DFT results

formula & space group & case & functional & result \\
\hline
(11$\bar{2}$0)-oriented Ba$_2$CdZnO$_2$S$_2$ surface & P3m1 & 6.1 Å thick film & PBEsol+D3(BJ) & computed minimum direct band gap 2.341 eV \\
PoHgSe2 & C2/m & sheet, 3 layers & DFT-LDA & VBM depth below vacuum 5.20 eV \\